Calculated properties

r2SCAN+rVV10 run on NH₂/NH-terminated amorphous Si₃N₄ (4.3 NH₂/nm², 4.3 NH/nm²), reaction N-H* + MoOF4 → N-MoOF3* + HF at a full inhibitor layer of acetic acid (bound by AcOH + NH2* → C2H3O2* + NH3; 4.3 per nm²), less one molecule per cell,, surface cell area 1.16 nm² (remark: one patch of a glass that a learned potential made; the slab has a lower form) finished: reacting Mo-N distance at the transition state = 2.01 Å, reacting N-H distance at the transition state (shorter of two) = 1.32 Å, reacting N-H distance at the transition state (longer of two) = 3.00 Å, reacting Mo-F distance at the transition state = 2.29 Å, reacting H-F distance at the transition state = 1.13 Å